Simulation summary

[RPBE//r2SCAN+rVV10] clean tungsten (110) surface, reaction Ta(NtBu)(NMe2)3 → Ta(NMe2)3* + NtBu* (Ta(NtBu)(NMe2)3 = (tert-butylimido)tris(dimethylamido)tantalum), A = 1.13 nm² per cell (remark: not checked against measurements): annealed-surface reaction energy, separated reactants to adsorbed products = -1.30 eV